DFT results

| compound | space group | system | theory | remark | density of states within about 0.4 eV of the Fermi level [states/eV per atom] |
|---|---|---|---|---|---|
| PtZr$_2$HfTe$_8$ | P3m1, #156 | neutral zirconium vacancy (VZr) (site 2 of 2), 36-atom host supercell | HSE06+D3(BJ) | doubtful: the cell's symmetry or starting geometry may have kept it from a lower structure | 0.240 |